First-principles data

At the DFT (PBEsol) level, Zr2Zn3 [Cmcm] shows a lowest ω_opt(Γ) (< 0 if imaginary) of 58.40 cm⁻¹.
At the OFR2 level, Fe3Ti2Zr [P4/mmm, No. 123] (remark: doubtful: it includes the strain energy of another functional's geometry) shows a ΔHf of -0.3 eV/atom.
At the hybrid DFT (HSE06) level, FeMn2CoNi8 [P-31m] shows a calculated Eg of 0.0 eV.
At the HISS level, the (11-20) surface plane of CF2N2Sr2 [P-3m1, No. 164] (8.0 Å slab) shows an ionisation energy of 5.2 eV.